DFT results

SrCo₂As₂ in I4/mmm by DFT-PBE → enthalpy of formation -0.59 eV/atom